r2SCAN+rVV10//rev-vdW-DF2 predicts that the splitting of surface-bound HI into hydrogen and iodine adatoms on the (111) face of rhodium already carrying 3.0 PF3 per square nanometer (surface cell area 1.01 nm²) (remark: the same calculation in rev-vdW-DF2 missed its lab check on clean surfaces' barriers; the saddle is mainly another motion than the bond's breaking; the slab's lower magnetic state isn't used) has an activation barrier from the adsorbed reactant of 0.09 eV and a reverse activation barrier from the separately adsorbed products of 2.17 eV. r2SCAN+rVV10 gives a free-standing rock-salt (Fm-3m) ZnO(110) slab with 10 cation layers (2×2 supercell, 3 HF adsorbed on each surface per 51 Å² cell) (remark: not checked against measurements; sensitive to the arrangement of H; the k-mesh can miss a band edge) an electron affinity (from the bulk band edge, mean of both faces) of 4.45 eV. ωB97M-V/C-PCM//B3LYP-D4 gives the aqueous cleavage of the In-O bond of [In(OH)3-OSi(OH)3]⁻ (a cluster model of a silicate of In) by H2O2 (keeping its O-O bond) (explicit solvation by 3 further H2O, 1 mol dm⁻³ etchant, mechanism in which the metal first coordinates the new ligand) (remark: this method missed its lab check; the change with temperature is unreliable; the metal has fewer neighbors than in many solids, so may react far more easily than its film; the metal may hold too few waters; ωB97M-V's barriers on metals are below measured ones; forms with a further bridge, which can be much lower, were left out) a log10 of the Eyring rate per bond in s⁻¹ (80 °C, 1 mol/L of etchant) of 6.0. HSE06-D3(BJ)//r2SCAN+rVV10 predicts that the reaction La(acnac)2* + F* + Hacnac(g) → La(acnac)3* + HF(g) (acnac = 4-iminopent-2-en-2-olate) at a top La atom (originally bonded to 9 F) on LaF3(0001) (1.33 nm² surface cell) (remark: not checked against measurements; a state may be metastable; crowded by its periodic images) has a reaction energy of the ligand's uptake of 1.18 eV. RPBE gives W hopping along the Ir/TiN coincidence interface (Ir(111) ∥ TiN(111), Ti-terminated) (16:13 coincidence cell, rotation angle 13.9°, TiN strained by 0.8% and 0.8%) (remark: the same calculation in r2SCAN missed its lab check; an idealized interface; metastable, as the host can rebuild around the defect) an activation energy including any defect formation (along [-101]) of 4.12 eV, an activation energy including any defect formation (along [1-21]) of 4.12 eV, an activation energy in the easiest direction minus the bulk's of -0.46 eV and an activation energy in the easiest direction minus the bulk's, plus the segregation energy of -0.26 eV. HISS predicts that a Sn_Si-N_i pair in diamond cubic Si (overall spin moment 0 μB when the defect charge is +1, 1 μB when it is 0) (remark: such values missed their lab check) has a relaxation energy (charge +1, from the geometry of charge 0) of 0.13 eV, a Huang Rhys factor (charge +1, from the geometry of charge 0) of 6.1, an effective phonon energy (charge +1, along the +1/0 configuration coordinate) of 21 meV, a relaxation energy (charge 0, from the geometry of charge +1) of 0.13 eV, a Huang Rhys factor (charge 0, from the geometry of charge +1) of 6.1 and an effective phonon energy (charge 0, along the +1/0 configuration coordinate) of 21 meV. r2SCAN+rVV10 predicts that the band of the symmetric N-H stretch of weakly hydrogen-bonded NH2 bonded to Si (one mode per cell) at the reacting site after the step N-H* + N-HfCl3* → (N)2HfCl2* + HCl (earlier: HfCl4 binds at N-H and loses Cl as HCl) on (0001)-oriented β-Si3N4 with 6.0 NH2 and 6.0 NH surface species per nm² (cell area 1.5 nm²) (remark: such values missed their lab check in r2SCAN+rVV10; the product may have lower forms) has a harmonic wavenumber of 3551 cm-1 and a harmonic wavenumber with D in place of H of 2569 cm-1. r2SCAN+rVV10//rev-vdW-DF2 predicts that CH2C(ads) → CHC(ads) + H(ads) on RuAl(110) with mixed Al/Ru termination (remark: the same calculation in rev-vdW-DF2 missed its lab check; the slab's lower magnetic state isn't used) has an activation barrier from the adsorbed reactant of 0.76 eV. DFT-r2SCAN gives Pb_Mg in rock-salt MgO (overall spin moment 0 μB when the defect charge is +2, 1 μB when it is +1) (remark: this method missed its lab check) a transition level above valence band (+2/+1) of 2.10 eV and a transition level below conduction band (+2/+1) of 3.59 eV. DFT-PBEsol predicts that AlTi2C (space group P6_3/mmc) (MAX phase) has a lattice constant a of 3.038 Å and a lattice constant c of 13.639 Å. DD-PBE0 on HSE06 geometries gives a C_P-V_P pair in zinc-blende InP (charge +1, spin 1/2, about Cs symmetry, nucleus: In with 3 P at 2.53 to 2.54 Å, with the most spin) (remark: this charge is never the stable one; the isotropic part lacks core polarization) an isotropic ¹¹⁵In hyperfine coupling a of 531 MHz and an axial ¹¹⁵In hyperfine coupling b (A∥ = a + 2b) of 71.6 MHz. r2SCAN+rVV10 predicts that the reaction Pd(C2H5)* + Cl* → Pd vacancy + PdCl(C2H5)(g) at a top Pd atom (originally bonded to 4 Cl) on α-PdCl2(110) (1.55 nm² surface cell) (remark: not checked against measurements) has a desorption energy of the etch product of 3.58 eV.